Calculated properties

HSE06 hybrid DFT gives ZnSiN2 in I-42d a computed energy gap of 4.60 eV.